Computed values

| Crystal | Symmetry | Functional | Remark | E_mix (ref. ZnSiO3 and MgSiO3, both Ibam) [meV atom⁻¹] |
|---|---|---|---|---|
| Mg3ZnSi4O12 | #5 | DFT-HSE06 | doubtful: it includes the strain energy of another functional's geometry | -1.827 |